Calculated properties

orthorhombic NiAuIn intermetallic in Imma by r²SCAN => formation enthalpy -0.17 eV/atom
hexagonal strontium nickelate (SrNiO3) in P63mc by GGA-PBEsol => formation enthalpy -1.78 eV/atom
tetragonal Ga5N3As2 in I4/mmm by GGA-PBEsol => formation enthalpy 0.24 eV/atom
monoclinic Bi2InS4I in C2/m by r²SCAN => formation enthalpy -0.58 eV/atom
tetragonal MgCoC4N4Se4 in I-4 by HSE (remark: doubtful: it includes the strain energy of another functional's geometry) => formation enthalpy 0.04 eV/atom
Ga2AlNAs2 in P3m1 by GGA-PBEsol => formation enthalpy -0.18 eV/atom
trigonal TaSn4S6Se4 in P3m1 by optB88-vdW => formation enthalpy -0.49 eV/atom
tetragonal ordered Hf0.5Ti0.5CoGe2 in P4mm by LDA (remark: doubtful: it includes the strain energy of another functional's geometry) => formation enthalpy -0.55 eV/atom
Mg3Hg4Se7 in R3m, R3m order with 14% unlike pairs by r2SCAN+D3(BJ) => formation enthalpy -0.75 eV/atom
Y2PbSi in Amm2 by WC => formation enthalpy -0.66 eV/atom
monoclinic AsSb in P21/m by r2SCAN+D3(BJ) => formation enthalpy 0.09 eV/atom
cubic niobium cobalt silicide (NbCo2Si) in Fm-3m by GGA-PBEsol => formation enthalpy -0.42 eV/atom